First-principles data

* Si-terminated bare CoSi2(111) surface (outermost trilayer Si-Co-Si), surface Co atom (bonded to H and 7 Si, and to B of the adsorbate; 0.4 Å below the adsorbate-free surface's top heavy atom) beside reacted B2H6 (split into B2H5 (on Co and Si) and H (on Co)), coverage 0.91 per nm²: r2SCAN ΔSCF on r2SCAN+rVV10 geometries (remark: its lab check passed, but had no case like this; its calibration, in a metal, may not carry over; other products may be lower) core-level Co 2p3/2 binding energy (from the Fermi level, calibrated to one measured line) 778.56 eV
* bare Co(0001), surface Co atom (bonded to 9 Co, and to 2 C of the adsorbate; 0.2 Å above the adsorbate-free surface's top heavy atom) beside intact adsorbed acetylacetone (enol), coverage 1.19 per nm²: PBEsol ΔSCF on r2SCAN+rVV10 geometries (remark: its lab check passed, but had no case like this; its calibration, in a metal, may not carry over; about the mean of a spin-split line) core-level Co 2p3/2 binding energy (from the Fermi level, calibrated to one measured line) 778.27 eV